Computed values

Compound & Case & Functional & Remark & log k (base 10, k in s⁻¹) for the surface reaction from the adsorbed state at 250 °C \\
\hline
bare TiN(100) & reaction [C5H7O2]* + Mo(NtBu)2(NMe2)2 → NMe2* + [C5H7O2]Mo(NtBu)2(NMe2)* (Mo(NtBu)2(NMe2)2 = bis(tert-butylimido)bis(dimethylamido)molybdenum) at a full inhibitor layer of acetylacetone (enol) (bound by Hacac → C5H7O2* + ½ H2; 3.4 per nm²), 1.78 nm² cell, gas at 10 Pa & transition-state theory on optB88-vdW//r2SCAN+rVV10 & not checked against measurements; from a constrained structure, not a true saddle; its electronic state is in doubt; with estimated vibrations & -41.9 \\